Computed values

formula	case	functional	remark	trap energy above the o-Hf0.5Zr0.5O2 valence band maximum, +6/+5 transition [eV]
O vacancy with 2 N in place of 2 O beside it near the interface of orthorhombic Hf0.5Zr0.5O2(100) on amorphous Al2O3	in the amorphous Al2O3, 0.0 Å away from interface 1	HSE	one site in one model; a metastable level; involves a charge at which two N have bonded as N2 or its anion; the defect moves or rebonds away from this site; a nearby site is lower; a lower state of another sort isn't counted; includes a wider rearrangement of the stack; its depth differs with its charge; this method missed its lab check	2.65